Calculated properties

| formula | symmetry | system | theory | remark | substitution energy E$_{sub}$ [eV] |
|---|---|---|---|---|---|
| Sc$_3$Se | Pnma | lanthanum substituting for scandium (14-fold site), sublattice concentration 1/24 | AM05 | doubtful: it includes the strain energy of another functional's geometry | 0.34 |
| thortveitite-type In$_2$Ge$_2$O$_7$ | C2/m | lithium substituting for indium, sublattice concentration 1/6 | PBEsol | - | 3.94 |
| Zr$_3$O | P6$_3$22 | rhenium substituting for zirconium, sublattice concentration 1/18 | PET-OMat-S (machine-learned potential) | - | 2.41 |
| BaSi2 | P4332 | N substituting for Si, 1 in 32 | PBEsol | - | 1.32 |
| LaIr$_2$Ga$_2$ | I4/mmm | germanium substituting for gallium, sublattice concentration 1/10 | r2SCAN+SOC | doubtful: it includes the strain energy of another functional's geometry | -0.28 |
| NbW$_3$Si$_8$ | P4/mmm | zinc substituting for silicon (site 4 of 4), sublattice concentration 1/32 | PET-OMAD-S (machine-learned potential) | - | 1.21 |
| Sr$_2$Pt$_3$Zn$_4$In | C222 | aluminum substituting for zinc (site 1 of 3), sublattice concentration 1/12 | PBEsol | - | -0.76 |
| Sr$_4$CaO$_5$ | I4/m | copper substituting for calcium, sublattice concentration 1/4 | r2SCAN+D3(BJ)-ATM | - | 6.25 |
| CaF$_2$ | Pnma | barium substituting for calcium, sublattice concentration 1/8 | WC | doubtful: it includes the strain energy of another functional's geometry | 0.78 |
| antiferrodistortive SrTiO$_3$ | - | cobalt substituting for titanium, sublattice concentration 1/8 | r²SCAN | - | 8.16 |
| Al$_2$BP$_2$As | P3m1 | antimony substituting for phosphorus (next to 1 B), sublattice concentration 1/18 | MS-PBEl | doubtful: it includes the strain energy of another functional's geometry | 2.35 |
| Ca2MgAu3Al4 | C222 | Pb substituting for Al (site 1 of 3), 1 in 12 | r²SCAN | - | 1.21 |
| BeZnSi$_2$P$_4$ | I-4 | gallium substituting for zinc, sublattice concentration 1/4 | PBEsol | - | 0.61 |
| AuCu3 | P63/mmc | Co substituting for Cu, 1 in 18 | PET-OMat-S (machine-learned potential) | - | 0.78 |
| Al$_7$P$_3$As$_4$ | R3m | cadmium substituting for aluminum (site 2 of 7), sublattice concentration 1/21 | PBEsol | doubtful | 1.67 |
| Pb$_2$SnS$_2$Se | Pm | phosphorus substituting for sulfur (site 4 of 4), sublattice concentration 1/8 | vdW-DF3-opt2 | - | 1.68 |
| L12 PdCu$_3$ | - | gold substituting for palladium, sublattice concentration 1/8 | HSE06 | - | 0.19 |
| famatinite-type Cu$_3$AsSe$_4$ | - | antimony substituting for selenium, sublattice concentration 1/16 | r²SCAN | - | 0.88 |
| GdTl$_9$Te$_6$ | I4/m | mercury substituting for thallium (9-fold site), sublattice concentration 1/18 | HSE06 | doubtful: it includes the strain energy of another functional's geometry | 0.96 |
| W$_2$Mo$_2$S$_7$Te | Pm | iodine substituting for tellurium, sublattice concentration 1/4 | rVV10 | - | 0.73 |
| Pt$_2$Ge | P31m | lead substituting for platinum (11-fold site), sublattice concentration 1/18 | r²SCAN | - | 1.48 |
| wolframite-type ScNbO4 | P2/c | Ba substituting for Sc, 1 in 4 | PBEsol | - | 5.03 |
| monoclinic Ga$_2$S$_3$ | - | iodine substituting for sulfur (site 2 of 3), sublattice concentration 1/18 | HSE06 | doubtful: it includes the strain energy of another functional's geometry | 2.07 |
| Cu$_2$CdSiS$_2$Se$_2$ | C2 | antimony substituting for cadmium, sublattice concentration 1/4 | PBEsol | doubtful | 2.14 |